[r2SCAN+rVV10] La2NiRuO6 in P21/c, (010) surface, 8.5 Å film: theoretical band gap = 0.5 eV
[rVV10] monoclinic PbIn2GeTe2 in Cm: volume = 36 Å³/atom